Calculated properties

## hydroxylated monoclinic ZrO2(-111) surface (4.5 bridging OH/nm²), surface Zr atom (bonded to 6 O, and to O of the adsorbate; 1.6 Å below the adsorbate-free surface's top heavy atom) beside intact adsorbed CF3COOH, surface coverage 0.75 nm⁻²
r2SCAN+rVV10 results
remark: at best metastable, as a reacted form is lower; a bond of the surface opens
minimum bond distance r_min(Zr–O): 2.01 Å
max. Zr-O bond distance: 2.33 Å
Zr–O bond length to the adsorbate: 2.66 Å